β-brass (CuZn)
functional: DFT-r2SCAN
density: 8.561 g/cm³
mean distance to the nearest neighbour: 2.532 Å
lattice constant a: 2.924 Å
mean distance from the Cu site to its 8 nearest neighbours: 2.532 Å
measured: density = 8.32 g/cm³ (zhanghengite, calculated from X-ray cell), a = 2.95 Å (β' (β-brass), CsCl type, 298 K)

rutile SnO2 in P42/mnm
functional: DFT-PBEsol
density: 6.830 g/cm³
mean distance to the nearest neighbour: 2.067 Å
lattice constant a: 4.773 Å
lattice constant c: 3.216 Å
mean distance from the Sn site to its 6 nearest neighbours: 2.071 Å
measured: density = 7 g/cm³ (cassiterite, synthetic), a = 4.75, c = 3.19 Å (rutile type)

Hf2Mo2N3 in R3m, No. 160
functional: DFT-PBEsol
density: 11.70 g/cm³
mean distance to the nearest neighbour: 2.162 Å
lattice constant a: 3.065 Å
lattice constant c: 30.93 Å
mean distance from the Mo site to its 6 nearest neighbours: 2.180 Å

BiGe2SbTe5 in P3m1
functional: rVV10
density: 6.399 g/cm³
mean distance to the nearest neighbour: 3.061 Å
lattice constant a: 4.376 Å
lattice constant c: 17.43 Å
mean distance from the Bi site to its 6 nearest neighbours: 3.205 Å

Sr2MoTiO6 in P4/mmm
functional: DFT (LDA)
density: 5.862 g/cm³
mean distance to the nearest neighbour: 2.087 Å
lattice constant a: 3.876 Å
lattice constant c: 7.825 Å
mean distance from the Ti site to its 6 nearest neighbours: 1.936 Å

SrHfCO in P3m1, No. 156
functional: DFT-PBEsol
density: 6.683 g/cm³
mean distance to the nearest neighbour: 2.131 Å
lattice constant a: 3.743 Å
lattice constant c: 6.022 Å
mean distance from the Hf site to its 4 nearest neighbours: 2.155 Å

zinc sulfide (ZnS) in P63/mmc, No. 194
functional: DFT-PBEsol
density: 5.069 g/cm³
mean distance to the nearest neighbour: 2.518 Å
lattice constant a: 3.561 Å
lattice constant c: 5.812 Å
shortest distance from Zn to another atom: 2.518 Å
measured: ZnS (β, hexagonal 6mm, P63mc): density = 4.1 g/cm³ (single crystal)

YRe2 in P63/mmc, No. 194
functional: DFT-PBE
density: 13.65 g/cm³
mean distance to the nearest neighbour: 2.826 Å
lattice constant a: 5.419 Å
lattice constant c: 8.829 Å
mean distance from the Y site to its 16 nearest neighbours: 3.206 Å
measured: a = 5.396, c = 8.819 Å (MgZn2 type (C14))

silver bromide (AgBr) in Cmcm, No. 63
functional: DFT-r2SCAN
density: 6.716 g/cm³
mean distance to the nearest neighbour: 2.856 Å
lattice constant a: 3.891 Å
lattice constant b: 11.70 Å
lattice constant c: 4.079 Å
mean distance from the Ag site to its 7 nearest neighbours: 2.949 Å
measured: AgBr (bromyrite, Fm-3m): density = 6.473 g/cm³ (298 K)

Cu6CTe in P-6m2, No. 187
functional: DFT-PBE
density: 7.415 g/cm³
mean distance to the nearest neighbour: 2.209 Å
lattice constant a: 4.190 Å
lattice constant c: 7.671 Å
mean distance from the Cu site to its first shell of neighbours: 2.554 Å

TaZrN2 in P-6, No. 174
functional: DFT-PBEsol
density: 10.28 g/cm³
mean distance to the nearest neighbour: 2.098 Å
lattice constant a: 5.306 Å
lattice constant c: 5.964 Å
mean distance from the Zr site to its 6 nearest neighbours: 2.242 Å

KInSe2 in I-42d, No. 122
functional: DFT-PBE
density: 3.756 g/cm³
mean distance to the nearest neighbour: 2.792 Å
lattice constant a: 7.564 Å
lattice constant c: 9.637 Å
mean distance from the K site to its 4 nearest neighbours: 3.300 Å

La2TiMnO6 in P4/mmm, No. 123
functional: DFT-PBE
density: 6.549 g/cm³
mean distance to the nearest neighbour: 2.106 Å
lattice constant a: 3.942 Å
lattice constant c: 7.775 Å
mean distance from the Mn site to its 6 nearest neighbours: 1.960 Å

CaRu2ZrO6 in R32, No. 155
functional: DFT-PBE
density: 6.298 g/cm³
mean distance to the nearest neighbour: 2.049 Å
lattice constant a: 5.656 Å
lattice constant c: 12.26 Å
mean distance from the Zr site to its 3 nearest neighbours: 2.062 Å

germanium nitride (Ge3N4) in I-43d, No. 220
functional: DFT-PBEsol
density: 5.766 g/cm³
mean distance to the nearest neighbour: 1.848 Å
lattice constant a: 6.808 Å
shortest distance from Ge to another atom: 1.848 Å
measured: Ge3N4 (phase not stated): density = 5.25 g/cm³ (300 K)

SnLa2TiO6 in R-3, No. 148
functional: DFT-r2SCAN
density: 6.214 g/cm³
mean distance to the nearest neighbour: 2.101 Å
lattice constant a: 6.030 Å
lattice constant c: 13.76 Å
mean distance from the Sn site to its 6 nearest neighbours: 2.417 Å

cubic titanium disulfide in Fd-3m, No. 227, +1.5% (001) biaxial strain
functional: DFT-PBE
density: 3.094 g/cm³
mean distance to the nearest neighbour: 2.427 Å
shortest distance from Ti to its first shell of neighbours: 2.427 Å
longest distance from Ti to its first shell of neighbours: 2.444 Å
strain normal to the (001) plane: -1.330 %
measured: unstrained TiS2 (P-3m1): density = 3.22 g/cm³ (approximate)

Ni2PtPd in Pmmm, No. 47
functional: DFT-PBE
density: 13.05 g/cm³
mean distance to the nearest neighbour: 2.633 Å
lattice constant a: 2.712 Å
lattice constant b: 3.626 Å
lattice constant c: 5.421 Å
mean distance from the Ni site to its 12 nearest neighbours: 2.663 Å

indium suboxide (In2O) in Pn-3m, No. 224
functional: DFT-PBE
density: 6.079 g/cm³
mean distance to the nearest neighbour: 2.217 Å
lattice constant a: 5.120 Å
mean distance from the In site to its 2 nearest neighbours: 2.217 Å
measured: In2O (phase not stated): density = 6.99 g/cm³

Ti3Mo3Si4 in Amm2, No. 38
functional: DFT-PBEsol
density: 6.313 g/cm³
mean distance to the nearest neighbour: 2.486 Å
lattice constant a: 3.298 Å
lattice constant b: 9.265 Å
lattice constant c: 9.363 Å
mean distance from the Si site to its 9 nearest neighbours: 2.544 Å

Pt6BiSb in I4mm, No. 107
functional: DFT-PBE
density: 17.53 g/cm³
mean distance to the nearest neighbour: 2.811 Å
lattice constant a: 4.023 Å
lattice constant c: 17.57 Å
mean distance from the Bi site to its 12 nearest neighbours: 3.004 Å

Sn2ZrTiO6 in P4mm, No. 99
functional: DFT-PBE
density: 5.474 g/cm³
mean distance to the nearest neighbour: 2.008 Å
lattice constant a: 5.575 Å
lattice constant c: 4.611 Å
mean distance from the Sn site to its 12 nearest neighbours: 2.909 Å

Zn2Hg2Se3Te in Pm, No. 6
functional: DFT-PBEsol
density: 6.912 g/cm³
mean distance to the nearest neighbour: 2.545 Å
lattice constant a: 7.016 Å
lattice constant b: 4.213 Å
lattice constant c: 7.286 Å
β of the conventional cell: 90.01 °

InAl2P3 in P3m1, No. 156
functional: DFT-PBEsol
density: 3.289 g/cm³
mean distance to the nearest neighbour: 2.396 Å
lattice constant a: 3.954 Å
lattice constant c: 19.52 Å
mean distance from the P site to its 4 nearest neighbours: 2.429 Å